{"formula": "PbBrI", "sg": "R3m", "case": "two-dimensional (2D) nanosheet, thickness of 2 layers", "xc": "rSCAN", "remark": "doubtful", "electron affinity [eV]": 3.77}
{"formula": "φ-AgIn2", "sg": "I4/mcm", "case": "neutral Ag vacancy, 24-atom cell", "xc": "r2SCAN", "density of states within about 0.4 eV of the Fermi level [states/eV per atom]": 0.417}
{"formula": "RbGaF4", "sg": "I-4m2", "case": "(100) surface, 14.8 Å film", "xc": "HSE06@PBE", "electron affinity [eV]": 3.20}
{"formula": "Si5C4Ge", "sg": "Cm", "case": "B incorporated on the Si sublattice (B(Si)) (site 3 of 5), substitution level 1/15", "xc": "r²SCAN+D3(BJ)", "remark": "doubtful: it includes the strain energy of another functional's geometry", "substitution energy [eV]": -0.04}
{"formula": "Mg3Cu2As2Te", "sg": "P4/mmm", "case": "Br incorporated on the Te sublattice (Br(Te)), substitution level 1/4", "xc": "PBE", "density of states within about 0.4 eV of the Fermi level [states/eV per atom]": 0.281}
{"formula": "Lu2O3 (lutetium oxide)", "case": "(0001)-oriented slab, film thickness ~12 Å", "xc": "HSE06", "computed band gap [eV]": 5.41}
{"formula": "Mg2Sc (10-10)", "sg": "P63/mmc", "case": "slab thickness = 5.5 Å", "xc": "r2SCAN", "surface energy [J/m²]": 0.91}
{"formula": "hübnerite (manganese tungstate)", "case": "(001)-oriented surface, slab thickness = 7.5 Å", "xc": "PBEsol", "largest spin moment on one atom [μB]": 4.380}
{"formula": "InAl2N3", "sg": "P3m1", "case": "(11-20) surface, 9.8 Å film", "xc": "PBE", "electron affinity [eV]": 4.08}
{"formula": "LuAl3", "sg": "P63/mmc", "xc": "LDA", "remark": "doubtful: it includes the strain energy of another functional's geometry", "energy of formation [eV per atom]": -0.40}
{"formula": "Si2Ge2H", "case": "two-dimensional (2D) nanosheet, H → Br in the outermost H layer", "xc": "r2SCAN", "electron affinity [eV]": 4.91}
{"formula": "In2SeS", "sg": "P3m1", "case": "two-dimensional (2D) nanosheet, number of layers: 1", "xc": "PBE+D3(BJ)", "remark": "doubtful", "electron affinity [eV]": 4.54}
{"formula": "rutile zinc fluoride (110)", "case": "slab thickness = 10.2 Å", "xc": "PBE+D3(BJ)", "electron affinity [eV]": 4.87}
{"formula": "Sn2Ge2C (010)", "sg": "Cm", "case": "slab thickness = 7.9 Å", "xc": "r2SCAN", "remark": "doubtful: it includes the strain energy of another functional's geometry", "surface energy [J/m²]": 0.61}
{"formula": "TiMoS3Se", "sg": "P3m1", "xc": "r²SCAN+D3(BJ)", "remark": "doubtful", "density of states within about 0.4 eV of the Fermi level [states/eV per atom]": 0.231}
{"formula": "HgZnSeTe (11-20)", "sg": "P3m1", "case": "slab thickness = 4.3 Å", "xc": "LDA", "ionization potential [eV]": 5.73}
{"formula": "Hf3S2Se2Te2", "sg": "C2/m", "case": "two-dimensional (2D) nanosheet, number of layers: 1", "xc": "r2SCAN", "work function [eV]": 4.88}
{"formula": "Si2CGe", "sg": "R3m", "case": "Al incorporated on the Si sublattice (Al(Si)) (next to 1 Ge and 3 Si), substitution level 1/14", "xc": "PBEsol+D3(BJ)", "density of states within about 0.4 eV of the Fermi level [states/eV per atom]": 0.163}
{"formula": "Co3Pd2", "case": "(001) film, about 8 Å thick ({210} on the underlying cubic axes), with Ni for the outermost Pd", "xc": "LDA (VWN)", "density of states within about 0.2 eV of the Fermi level [states/eV per atom]": 1.403, "spin polarisation near the Fermi level [%]": -77.00, "largest spin moment on one atom [μB]": 1.847}
{"formula": "InGaAlP3", "sg": "P3m1", "case": "Hg incorporated on the Al sublattice (Hg(Al)) (site 1 of 2), substitution level 1/6", "xc": "LDA", "computed widest gap near the Fermi level [eV]": 0.798, "computed gap between filled and empty levels [eV]": 0.000}
{"formula": "CrMnAs2", "case": "(010) film, about 12 Å thick (on the ordered crystal's own axes), with V for the outermost Cr", "xc": "PBEsol", "work function [eV]": 3.67}
{"formula": "InAlN2", "sg": "P3m1", "case": "neutral Al vacancy (V(Al)), 36-site supercell, all Δμ = 0 relative to the elemental phases", "xc": "WC", "remark": "doubtful: it includes the strain energy of another functional's geometry", "defect formation energy [eV]": 8.55}
{"formula": "In2AlNP2", "sg": "P3m1", "case": "neutral N on the P site (N(P)) (next to 1 Al and 3 In), 24 atoms per supercell", "xc": "HSE06", "computed gap between filled and empty levels [eV]": 0.144}
{"formula": "InGa2As3 (010)", "sg": "Cmc21", "case": "slab thickness = 10.6 Å", "xc": "r2SCAN", "mean distance to the nearest neighbour [Å]": 2.455, "distance between the film's outermost nuclei [Å]": 8.896, "shortest distance between two atoms [Å]": 2.355}
{"formula": "YTaSe6", "sg": "Pm", "case": "two-dimensional (2D) nanosheet, number of layers: 1", "xc": "PBE+D3(BJ)", "density of states within about 0.2 eV of the Fermi level [states/eV per atom]": 0.231}
{"formula": "Ge2SSe", "sg": "P21/m", "xc": "GLLB-SC", "mean electron mass [electron masses]": 0.27}
{"formula": "SnIrO4 (110)", "sg": "I41md", "case": "slab thickness = 6.9 Å", "xc": "PBEsol", "work function [eV]": 6.27}
{"formula": "hcp rhodium (0001)", "sg": "P63/mmc", "case": "slab thickness = 6.6 Å", "xc": "PBE", "density of states within about 0.2 eV of the Fermi level [states/eV per atom]": 2.188}
{"formula": "K2ClBr (11-20)", "sg": "R-3m", "case": "slab thickness = 4.5 Å", "xc": "PBEsol", "mean distance to the nearest neighbour [Å]": 2.997, "distance between the film's outermost nuclei [Å]": 2.460, "shortest distance between two atoms [Å]": 2.954}
{"formula": "Nb2WVO8 (010)", "sg": "Cmm2", "case": "slab thickness = 10.2 Å", "xc": "SevenNet-l3i5 (machine-learned potential)", "remark": "not the ground state", "surface energy [J/m²]": 0.69}
{"formula": "LaSi2NbO8", "sg": "I-4m2", "case": "neutral Si vacancy (site 1 of 2), 36-atom cell, from the pure elements", "xc": "PET-OMat-S+D3(BJ) (machine-learned potential)", "defect formation energy [eV]": 11.55}
{"formula": "CdMg2ZnTe4", "sg": "Pm", "xc": "r²SCAN+D3(BJ)", "volume [Å³ per atom]": 32.2}